DFT results

Within HSE06@PBE, the (111) surface of vacancy-ordered double perovskite Cs2SnBr6 in Fm-3m (18.7 Å film) is found to have a calculated smallest direct gap of 2.530 eV.
Within LDA, a two-dimensional crystal of VSe$_2$ in P-3m1 (2L) (remark: not the ground state) is found to have a density of states within about 0.2 eV of the Fermi level of 0.768 states/eV per atom and a largest spin moment on one atom of 0.000 μB.
A neutral germanium vacancy defect (Vac$_{Ge}$) (site 2 of 4) in ordered Sn$_{0.6}$Ge$_{0.4}$ in Cm (30-atom host supercell, Ge-rich regime) was studied in MACE-MPA-0 (machine-learned potential), where its defect formation energy equals 0.82 eV.
A two-dimensional crystal of ReNa$_2$I$_3$Br$_3$ was studied in GGA-PBE, where its electron affinity equals 5.06 eV.
A (110) slab of Rh (film thickness ~8 Å) was studied in GGA-PBE, where its work function equals 4.53 eV.
Within GGA-PBE, a neutral phosphorus-on-nitrogen antisite defect (P$_{N}$) in AlGaNP in Pmm2 (32-atom supercell at -0.5% (001) epitaxial strain, {001} in tetragonal indexing) (remark: doubtful) is found to have a density of states within about 0.4 eV of the Fermi level of 0.032 states/eV per atom.
Germanium replacing bismuth (Ge$_{Bi}$) in cubic BiNa$_3$ (1/8 substitution) was studied in PBE+D3(BJ), where its net spin moment of the cell equals 1.074 μB and its largest spin moment on one atom equals 0.317 μB.
The (11-20) surface of SnGeSTe in R3m (6.2 Å film) was studied in GGA-PBEsol, where its ionization energy equals 4.52 eV.
Within MACE-MPA-0 (machine-learned potential), Zn$_2$MgO$_3$ in Cm is found to have a volume of 12.3 Å³/atom.
Boron replacing silicon (B$_{Si}$) (site 4 of 11) in Ge$_3$Si$_{11}$ in Imm2 (9.09% B substitution) was studied in SCAN (remark: doubtful), where its net spin moment of the cell equals 0.225 μB and its largest spin moment on one atom equals 0.038 μB.
Within MS2, a (11-20) slab of TiO (film thickness ~8 Å) is found to have a calculated band gap of 0.00 eV.
wurtzite ZnO(10-10) in P6$_3$mc (14.2 Å thick film) was studied in GGA-PBE, where its electron affinity equals 4.95 eV. Measurements on it find an electron affinity of 4.6 eV (single crystal, (10-10) face, sputtered and annealed, extrapolated to time zero after annealing, ARUPS).